| compound | space group | system | theory | Cr Bader charge [e] | local magnetic moment on Cr [μ_B] | relaxation volume ΔV_rel [Å^3] | minimum Cr-Si distance [Å] | minimum Cr-Zr distance [Å] |
|---|---|---|---|---|---|---|---|---|
| ZrSi2 | Cmcm | interstitial Cr | r2SCAN | -0.13 | 0 | 13.8 | 2.24 | 2.87 |